| compound | space group | case | method | remark | surface energy [J/m²] |
|---|---|---|---|---|---|
| tetragonal Ag2PbMgS4(103) surface | I-4, #82 | - | DFT-r2SCAN | perhaps lowered by a distortion | 0.40 |
| tetragonal BaIr2B2(001) surface | I4/mmm, #139 | - | r2SCAN+rVV10 | - | 1.09 |
| trigonal Ag2ScS2Cl(0001) surface | P-3m1, #164 | - | DFT-r2SCAN | - | 0.24 |
| IrPt3Si2 | P-4m2 | (100) surface | DFT-PBEsol | - | 2.12 |
| orthorhombic Ce2TaC2(013) surface | Immm, #71 | - | DFT-r2SCAN | - | 1.31 |
| hexagonal Re3Pt4(10-10) surface | P6_3/m, #176 | - | DFT-r2SCAN | - | 2.23 |
| cubic Ta24Os5Ir3(111) surface | Im-3, #204 | - | DFT-PBEsol | - | 3.21 |
| CuGaBPO6 | Cc | (010) surface | DFT-r2SCAN | perhaps lowered by a distortion | 1.32 |
| monoclinic LaNiGa(100) surface | P2_1/c, #14 | no spin | DFT-r2SCAN | - | 0.97 |
| CuReO4 | P21/c | (10-3) surface | r2SCAN+U+rVV10 | - | 0.45 |
| orthorhombic Mo3GaSi5(010) surface | Pnma, #62 | - | DFT-r2SCAN | - | 2.21 |
| triclinic CaLa3Hf2Ru2O12(001) surface | P1, #1 | - | DFT-r2SCAN | - | 1.31 |
| hexagonal Ti2BN(10-10) surface | P6_3mc, #186 | - | DFT-r2SCAN | - | 2.53 |
| trigonal PtSnS4(10-16) surface | P-3m1, #164 | - | r2SCAN+rVV10 | - | 0.57 |
| orthorhombic Ti2NbN4(201) surface | Cmmm, #65 | - | DFT-PBEsol | - | 1.07 |
| orthorhombic TaNb4C5(103) surface | Immm, #71 | - | DFT-r2SCAN | - | 2.04 |